Computed values

We ran r2SCAN on HSE06 geometries on an interstitial Cu atom adjacent to S substituting for O (Cu<sub>i</sub>–S<sub>O</sub>) in monoclinic HfO<sub>2</sub> [P2<sub>1</sub>/c, no. 14] (charge +2, spin 1/2, on the O site with 3 Hf at a mean 2.08 Å, about C1 symmetry, nucleus: O with 1 Cu at 1.91 Å and 3 Hf at 2.16 to 2.20 Å, 1.91 Å from the atom with the most spin) and found that its nuclear quadrupole coupling constant of ¹⁷O is -3.55 MHz and its ∫(ρ↑ − ρ↓) dV over the atom's Voronoi cell is 0.120 electrons.
When Ta substituting for Zr adjacent to Cl substituting for O (Ta<sub>Zr</sub>–Cl<sub>O</sub>) in monoclinic ZrO<sub>2</sub> [P2<sub>1</sub>/c, no. 14] (charge +1, spin 1/2, on the O site with 3 Zr at a mean 2.09 Å, about C1 symmetry, nucleus: O with 1 Ta at 2.09 Å and 3 Zr at 2.17 to 2.26 Å, 2.09 Å from the atom with the most spin) is calculated with r2SCAN on HSE06 geometries, the nuclear quadrupole coupling constant of ¹⁷O is 1.14 MHz and the ∫(ρ↑ − ρ↓) dV over the atom's Voronoi cell is 0.030 electrons.